Computed values

With PET-OMAD-S (machine-learned potential), we obtain for TlLiCu2Br4 (I222) an average volume per atom of 26.6 A^3/atom.